When the reaction [C2H2N3]* + Ru(EtCp)2 → EtCp* + [C2H2N3]Ru(EtCp) (Ru(EtCp)2 = bis(ethylcyclopentadienyl)ruthenium) at a full inhibitor layer of 1,2,4-triazole (bound by triazole + OH* → C2H2N3* + H2O; 3.4 per nm²), less one molecule per cell, on a-SiO2 with an OH site density of 4.1 sites/nm² (1.45 nm² cell, gas at 10 Pa) is calculated with transition-state theory on HSE06-D3(BJ)//r²SCAN+rVV10 (remark: not checked against measurements; a higher saddle may lie on the way; from a constrained structure, not a true saddle; one patch of a glass that a learned potential made; the slab has a lower form; with estimated vibrations), the log10 of the rate constant of the reaction from the adsorbed state in s⁻¹ (250 °C) is -26.1.
When the reaction OH* + PhSH → SPh* + H2O (PhSH = benzenethiol) on amorphous HfO2 with 6.7 OH per nm² (1.19 nm² cell, gas at 10 Pa) is calculated with transition-state theory on rev-vdW-DF2//r²SCAN+rVV10 (remark: this method missed its lab check on sticking probabilities; an approximate top, which may be no true saddle; one patch of a glass that a learned potential made; with estimated vibrations), the log10 of the rate constant of the reaction from the adsorbed state in s⁻¹ (250 °C) is 11.8.
We ran transition-state theory on optB88-vdW//r²SCAN+rVV10 on the reaction [C6H4N3]* + MoCl5 → Cl* + [C6H4N3]MoCl4 at a full inhibitor layer of benzotriazole (bound by benzotriazole + NH2* → C6H4N3* + NH3; 3.4 per nm²), less one molecule per cell, on a-Si3N4 surface bearing 4.3 NH2 groups and 4.3 NH groups per nm² (1.16 nm² cell, gas at 10 Pa) (remark: not checked against measurements; its edge-sharing tetrahedra may be unusually reactive; one patch of a glass that a learned potential made; the slab has a lower form; with estimated vibrations) and found that its log10 of the rate constant of the reaction from the adsorbed state in s⁻¹ (400 °C) is 5.4.
We ran transition-state theory on optB88-vdW//r²SCAN+rVV10 on the reaction [O]* + Mo(NMe2)4 → NMe2* + [O]Mo(NMe2)3 (Mo(NMe2)4 = tetrakis(dimethylamido)molybdenum) at a full inhibitor layer of acetic acid (bound by AcOH → C2H3O* + O* + ½ H2; 3.9 per nm²) on bare molybdenum(110) (1.54 nm² cell, gas at 10 Pa) (remark: not checked against measurements; from a constrained structure, not a true saddle; the adsorbed precursor is ionized, so this holds only at about one per cell; the true top may be higher; with estimated vibrations) and found that its log10 of the rate constant of the reaction from the adsorbed state in s⁻¹ (250 °C) is -5.1.
We ran transition-state theory on HSE06-D3(BJ)//r²SCAN+rVV10 on the reaction Ru(CO)3(tmm·H)* + H2 → Ru(CO)2(tmm·H)(H2)* + CO on surface product of Ru(tmm)(CO)3 + O-H* → O-Ru(CO)3(tmm·H)* on a-Ta2O5 with 4.7 OH sites per square nanometer (1.27 nm² cell, gas at 10 Pa) (remark: not checked against measurements; a lower path may exist; one patch of a glass that a learned potential made; the slab has a lower form; with estimated vibrations) and found that its log10 of the rate constant of the reaction from the adsorbed state in s⁻¹ (250 °C) is -0.1.
We ran transition-state theory on rev-vdW-DF2//r²SCAN+rVV10 on the reaction [C6H5N]H* + Hf(NMe2)4 → [C6H5N]Hf(NMe2)3* + HNMe2 (Hf(NMe2)4 = tetrakis(dimethylamido)hafnium) at a full inhibitor layer of aniline (bound by aniline + OH* → C6H6N* + H2O; 2.7 per nm²), less one molecule per cell, on a-TiO2 with an OH site density of 4.1 sites/nm² (1.46 nm² cell, gas at 10 Pa) (remark: not checked against measurements; one patch of a glass that a learned potential made; with estimated vibrations) and found that its log10 of the rate constant of the reaction from the adsorbed state in s⁻¹ (250 °C) is -1.5.
When the reaction Cl* + Si2H6 → SiH3* + SiH3Cl on Si(100)-(2×1) with Cl-Si-Si-Cl surface dimers (one Cl per dimer atom) (1.18 nm² cell, gas at 10 Pa) is calculated with transition-state theory on ωB97M-V//r²SCAN+rVV10 (remark: r2SCAN+rVV10 missed its lab check on sticking probabilities; a higher saddle may lie on the way; a lower, reacted state exists; the saddle covers only part of the step; with estimated vibrations), the log10 of the rate constant of the reaction from the adsorbed state in s⁻¹ (250 °C) is -11.6.
We ran transition-state theory on optB88-vdW//r²SCAN+rVV10 on the reaction TiCl4 → TiCl3* + Cl* at a full inhibitor layer of aniline (bound by aniline → C6H6N* + ½ H2; 1.9 per nm²), less one molecule per cell, on bare Ru(0001) (1.57 nm² cell, gas at 10 Pa) (remark: not checked against measurements; from a constrained structure, not a true saddle; other bonds change too; with estimated vibrations) and found that its log10 of the rate constant of the reaction from the adsorbed state in s⁻¹ (250 °C) is 12.1.